r2SCAN gives AlTaO<sub>4</sub> (aluminum tantalate) (#12) a mass density of 6.41 g/cm³, a formation energy with respect to competing phases of 7 meV atom⁻¹ and an E<sub>coh</sub> per atom of 7.02 eV atom⁻¹. In experiments on AlTaO4 (alumotantite, Pbcn), the density is 7.47 g/cm³.